{"compound": "Bi4SnS7", "space_group": "P-3m1, No. 164", "method": "r²SCAN+rVV10 shifted to the HSE06 gap", "calculated onset energy in excess of the band gap Eg [eV]": 0.37, "direct absorption onset at α = 10 μm⁻¹ [eV]": 1.90, "direct contribution to the absorption coefficient at 589 nm [per μm]": 15, "ideal solar cell efficiency η (thickness L = 0.5 μm, direct absorption) [%]": 23.9}
{"compound": "LaPr2SmO4Se3", "space_group": "Amm2, No. 38", "method": "r²SCAN shifted to the HSE06 gap", "remark": "4f levels left out", "calculated onset energy in excess of the band gap Eg [eV]": 0.18, "direct absorption onset at α = 10 μm⁻¹ [eV]": 2.56, "direct contribution to the absorption coefficient at 589 nm [per μm]": 0.00, "ideal solar cell efficiency η (thickness L = 0.5 μm, direct absorption) [%]": 12.3}